Simulation summary

1. ordered Rb0.5Na0.5F in P4/mmm: r2SCAN meta-GGA lattice constant a 3.744 Å, lattice constant c 5.281 Å, density 3.286 g/cm³, mean distance to the nearest neighbour 2.641 Å, shortest distance between two atoms 2.641 Å
2. TiMoS4 in P-6m2, neutral S vacancy (next to 3 Mo), 24-atom cell: r2SCAN+D3(BJ) mean outward shift of the defect site's first shell of neighbours -0.013 Å, largest shift of a host atom 0.065 Å
3. Hf3ZrN4Cl4 in Cm, 2D sheet, 1 monolayer: optB88-vdW theoretical band gap 2.25 eV
4. SnZnTe2 in R3m, 2D sheet, 1 monolayer: DFT-LDA (remark: doubtful: it includes the strain energy of another functional's geometry) energy of formation -0.02 eV per atom
5. ordered Sb2Se1.5Te1.5 in C2/m, (010) facet, d_slab = 8.3 Å: TPSS ionization potential 5.07 eV
6. ZnO in F-43m, (110) surface, 11.3 Å film: DFT-LDA ionization potential 6.29 eV [lab value: ZnO (P63mc): ionisation energy 7.7 eV (hole-blocking layer, quoted as HOMO level)]
7. LuZrAu4 in C2/m: SevenNet-l3i5 (machine-learned potential) volume 19.8 Å³ per atom
8. Al2In2BP5 in Cm, (010) facet, d_slab = 5.8 Å: GGA-PBE electron affinity 4.90 eV